silicon-assisted abstraction MoF5* + Si* → MoF4* + SiF* on Mo(110) precovered with 10.7 Si per nm², 1.12 nm² cell by harmonic transition-state theory on r2SCAN+rVV10//rev-vdW-DF2 (remark: the same calculation in rev-vdW-DF2 missed its lab check on clean surfaces' barriers; a ligand has nearly left the adsorbed molecule; an adsorbed state may be short-lived; the surface itself rearranges; the path may rise further; only an estimate, as no saddle converged; may be too fast, as any rise to the separated fragments isn't counted) -> log10 of the forward rate constant in s⁻¹ (200 °C, per site at unit coverages) -4.7, log10 of the forward rate constant in s⁻¹ (300 °C, per site at unit coverages) -1.8, log10 of the forward rate constant in s⁻¹ (400 °C, per site at unit coverages) 0.2
CH3CH(CH3)OH* → CH3CH(CH3)O* + H* on Rh(111) at a MeCp precoverage of 1.9 nm⁻², 1.57 nm² cell by harmonic transition-state theory on optB88-vdW//rev-vdW-DF2 (remark: the same calculation in rev-vdW-DF2 missed its lab check on clean surfaces' barriers; may be too fast, as any rise to the separated fragments isn't counted) -> log10 of the forward rate constant in s⁻¹ (200 °C) 7.6, log10 of the forward rate constant in s⁻¹ (300 °C) 8.5, log10 of the forward rate constant in s⁻¹ (400 °C) 9.1